Calculations on the SrIrBN(100) surface (P4/nmm) (d_slab = 5.6 Å) with PBEsol yield an E_surf of 1.69 J/m^2.